Simulation summary

compound	system	method	remark	ΔE_ads (negative means binding) [eV]
HfCp2Cl2 adsorbed on amorphous SiO2 with 4.1 OH per nm²	molecular adsorbate, areal density 0.69 nm⁻²	RPBE-D3//r2SCAN+rVV10	the same calculation in r2SCAN+rVV10 missed its lab check; one small patch, and a learned potential made the glass; the surface is metastable, as it has a lower form	-1.20